Calculations on the gas-phase reaction Mn(dmae)2 → Mn(dmae) + dmae (dmae: 2-dimethylaminoethoxo) with a collision-limit estimate on ωB97M-V//PBE0-D3(BJ) (remark: not checked against measurements; the functionals disagree widely) yield a log10(k∞,max/s⁻¹) at 200 °C of -27.2, a log10(k∞,max/s⁻¹) at 300 °C of -18.8 and a log10(k∞,max/s⁻¹) at 400 °C of -12.8.

Calculations on the gas-phase reaction SnMe3(OiPr) → SnMe3 + OiPr with a collision-limit estimate on r2SCAN-D4//PBE0-D3(BJ) (remark: not checked against measurements) yield a log10(k∞,max/s⁻¹) at 200 °C of -16.8, a log10(k∞,max/s⁻¹) at 300 °C of -10.5 and a log10(k∞,max/s⁻¹) at 400 °C of -6.1.

With a collision-limit estimate on CCSD(T)//PBE0-D3(BJ), we obtain for the gas-phase reaction SiPh(NMe2)3 → Si(NMe2)3 + Ph (remark: not checked against measurements) a log10(k∞,max/s⁻¹) at 200 °C of -27.2, a log10(k∞,max/s⁻¹) at 300 °C of -18.8 and a log10(k∞,max/s⁻¹) at 400 °C of -13.0.

With a collision-limit estimate on PBE0-D3(BJ), we obtain for the gas-phase reaction ZnCl(NiPr2) → ZnCl + NiPr2 (remark: not checked against measurements) a log10(k∞,max/s⁻¹) at 200 °C of -12.2, a log10(k∞,max/s⁻¹) at 300 °C of -6.9 and a log10(k∞,max/s⁻¹) at 400 °C of -3.1.

With a collision-limit estimate on r2SCAN-D4//PBE0-D3(BJ), we obtain for the gas-phase reaction SiMe3(hfac) → SiMe3 + hfac (hfac: hexafluoroacetylacetonato) (remark: not checked against measurements) a log10(k∞,max/s⁻¹) at 200 °C of -26.4, a log10(k∞,max/s⁻¹) at 300 °C of -18.2 and a log10(k∞,max/s⁻¹) at 400 °C of -12.5.

With a collision-limit estimate on ωB97M(2)//PBE0-D3(BJ), we obtain for the gas-phase reaction AgEt → Ag + Et (remark: not checked against measurements) a log10(k∞,max/s⁻¹) at 200 °C of -1.1, a log10(k∞,max/s⁻¹) at 300 °C of 2.0 and a log10(k∞,max/s⁻¹) at 400 °C of 4.1.

Calculations on the gas-phase reaction NbO(OtBu)3 → NbO(OtBu)2 + OtBu with a collision-limit estimate on ωB97M(2)//PBE0-D3(BJ) (remark: not checked against measurements) yield a log10(k∞,max/s⁻¹) at 200 °C of -30.6, a log10(k∞,max/s⁻¹) at 300 °C of -21.5 and a log10(k∞,max/s⁻¹) at 400 °C of -15.2.

With a collision-limit estimate on r2SCAN-D4//PBE0-D3(BJ), we obtain for the gas-phase reaction BMe → B + Me (remark: not checked against measurements) a log10(k∞,max/s⁻¹) at 200 °C of -23.9, a log10(k∞,max/s⁻¹) at 300 °C of -16.8 and a log10(k∞,max/s⁻¹) at 400 °C of -11.8.

With a collision-limit estimate on ωB97M-V//PBE0-D3(BJ), we obtain for the gas-phase reaction TeMe(OMe) → TeMe + OMe (remark: not checked against measurements; spin-orbit coupling is treated only roughly) a log10(k∞,max/s⁻¹) at 200 °C of -4.6, a log10(k∞,max/s⁻¹) at 300 °C of -0.7 and a log10(k∞,max/s⁻¹) at 400 °C of 2.0.

Calculations on the gas-phase reaction Te(iPr)Cl → TeCl + iPr with a collision-limit estimate on CCSD(T)//PBE0-D3(BJ) (remark: not checked against measurements; spin-orbit coupling is treated only roughly) yield a log10(k∞,max/s⁻¹) at 200 °C of -5.1, a log10(k∞,max/s⁻¹) at 300 °C of -1.0 and a log10(k∞,max/s⁻¹) at 400 °C of 1.9.

Calculations on the gas-phase reaction HfMe(OMe)3 → Hf(OMe)3 + Me with a collision-limit estimate on ωB97M-V//PBE0-D3(BJ) (remark: not checked against measurements) yield a log10(k∞,max/s⁻¹) at 200 °C of -16.3, a log10(k∞,max/s⁻¹) at 300 °C of -10.0 and a log10(k∞,max/s⁻¹) at 400 °C of -5.5.

With a collision-limit estimate on CCSD(T)//PBE0-D3(BJ), we obtain for the gas-phase reaction ZnCpMe → ZnMe + Cp (remark: not checked against measurements) a log10(k∞,max/s⁻¹) at 200 °C of -17.3, a log10(k∞,max/s⁻¹) at 300 °C of -10.8 and a log10(k∞,max/s⁻¹) at 400 °C of -6.3.

With a collision-limit estimate on ωB97M-V//PBE0-D3(BJ), we obtain for the gas-phase reaction TaF4I → TaF3I + F (remark: not checked against measurements) a log10(k∞,max/s⁻¹) at 200 °C of -43.7, a log10(k∞,max/s⁻¹) at 300 °C of -32.9 and a log10(k∞,max/s⁻¹) at 400 °C of -25.4.

With a collision-limit estimate on ωB97M(2)//PBE0-D3(BJ), we obtain for the gas-phase reaction Pd(PMe3)4 → Pd(PMe3)3 + PMe3 (remark: not checked against measurements) a log10(k∞,max/s⁻¹) at 200 °C of 10.5 and a log10(k∞,max/s⁻¹) at 300 °C of 12.3.

Calculations on the gas-phase reaction HfI(OMe)3 → Hf(OMe)3 + I with a collision-limit estimate on r2SCAN-D4//PBE0-D3(BJ) (remark: not checked against measurements) yield a log10(k∞,max/s⁻¹) at 200 °C of -21.8, a log10(k∞,max/s⁻¹) at 300 °C of -14.7 and a log10(k∞,max/s⁻¹) at 400 °C of -9.7.

Calculations on the gas-phase reaction WF5(SMe) → WF5 + SMe with a collision-limit estimate on PBE0-D3(BJ) (remark: not checked against measurements) yield a log10(k∞,max/s⁻¹) at 200 °C of -5.7, a log10(k∞,max/s⁻¹) at 300 °C of -1.3 and a log10(k∞,max/s⁻¹) at 400 °C of 1.7.

Calculations on the gas-phase reaction [Ag(NH2)]2 → 2 Ag(NH2) with a collision-limit estimate on r2SCAN-D4//PBE0-D3(BJ) (remark: not checked against measurements) yield a log10(k∞,max/s⁻¹) at 200 °C of -1.4, a log10(k∞,max/s⁻¹) at 300 °C of 1.9 and a log10(k∞,max/s⁻¹) at 400 °C of 4.3.

With a collision-limit estimate on ωB97M(2)//PBE0-D3(BJ), we obtain for the gas-phase reaction YH3 → YH2 + H (remark: not checked against measurements) a log10(k∞,max/s⁻¹) at 200 °C of -16.4, a log10(k∞,max/s⁻¹) at 300 °C of -10.7 and a log10(k∞,max/s⁻¹) at 400 °C of -6.8.

Calculations on the gas-phase reaction AlCl2(OEt) → AlCl2 + OEt with a collision-limit estimate on ωB97M(2)//PBE0-D3(BJ) (remark: not checked against measurements) yield a log10(k∞,max/s⁻¹) at 200 °C of -32.8, a log10(k∞,max/s⁻¹) at 300 °C of -23.7 and a log10(k∞,max/s⁻¹) at 400 °C of -17.3.

Calculations on the gas-phase reaction AlH2(NCO) → AlH2 + NCO with a collision-limit estimate on ωB97M-V//PBE0-D3(BJ) (remark: not checked against measurements) yield a log10(k∞,max/s⁻¹) at 200 °C of -39.9, a log10(k∞,max/s⁻¹) at 300 °C of -29.7 and a log10(k∞,max/s⁻¹) at 400 °C of -22.6.

With a collision-limit estimate on ωB97M(2)//PBE0-D3(BJ), we obtain for the gas-phase reaction B(CF3)Cl2 → B(CF3)Cl + Cl (remark: not checked against measurements) a log10(k∞,max/s⁻¹) at 200 °C of -39.3, a log10(k∞,max/s⁻¹) at 300 °C of -29.4 and a log10(k∞,max/s⁻¹) at 400 °C of -22.5.

Calculations on the gas-phase reaction TiBr(OMe)3 → Ti(OMe)3 + Br with a collision-limit estimate on ωB97M(2)//PBE0-D3(BJ) (remark: not checked against measurements) yield a log10(k∞,max/s⁻¹) at 200 °C of -20.9, a log10(k∞,max/s⁻¹) at 300 °C of -13.9 and a log10(k∞,max/s⁻¹) at 400 °C of -9.1.

With a collision-limit estimate on PBE0-D3(BJ), we obtain for the gas-phase reaction Ni(iPrCp)2 → Ni(iPrCp) + iPrCp (remark: not checked against measurements) a log10(k∞,max/s⁻¹) at 200 °C of -17.3, a log10(k∞,max/s⁻¹) at 300 °C of -10.6 and a log10(k∞,max/s⁻¹) at 400 °C of -5.9.

Calculations on the gas-phase reaction Zr(OMe)4(PMe3) → Zr(OMe)4 + PMe3 with a collision-limit estimate on CCSD(T)//PBE0-D3(BJ) (remark: not checked against measurements; at the collision or kT/h limit) yield a log10(k∞,max/s⁻¹) at 300 °C of 13.1.